First-principles data

orthorhombic Na₂AlI₃ (Immm); TASK; calculated Eg: 2.34 eV
hexagonal SrPtAl (P-62m); rSCAN; calculated Eg: 0.00 eV
orthorhombic V₂NiPt₂Pd (Pmm2); PBEsol+DMFT; calculated Eg: 0.00 eV
rhombohedral NaSnS₂ (R-3m); PBEsol; calculated Eg: 0.00 eV
cubic Zr₃As₄ (I-43d); HISS; calculated Eg: 0.00 eV
trigonal TaWS₂Se₂ (P3m1), +2% biaxial strain in the (0001) plane; r2SCAN+D3(BJ); calculated Eg: 0.00 eV
KGaGe (P63/mmc); HSE06; calculated Eg: 0.74 eV
orthorhombic MoW₃ (Immm), +2% biaxial strain in the (010) plane, other dimensions held; HSEsol; calculated Eg: 0.00 eV